{"compound": "clean monoclinic HfO₂(001) surface", "system": "Hf atom (bonded to 3 N and 5 C, and to 2 O of the surface) of intact adsorbed HfCp(NMe2)3, adsorbed at an areal density of 0.95/nm²", "method": "r2SCAN ΔSCF on r2SCAN+rVV10 geometries", "remark": "not checked against measurements; the surface is metastable, as it has a lower form; partly dissociated, with a bond stretched by over 18%; a bond of the surface opens; less sure for a transition metal in a compound", "Hf 4f7/2 core-level shift relative to Hf bonded to 3 N and 5 C in gas-phase HfCp(NMe2)3 [eV]": 0.91, "initial-state part of the Hf 4f7/2 shift (relative to Hf bonded to 3 N and 5 C in gaseous HfCp(NMe2)3) [eV]": 1.93, "final-state (screening) part of the Hf 4f7/2 shift (relative to Hf bonded to 3 N and 5 C in gaseous HfCp(NMe2)3) [eV]": -1.02}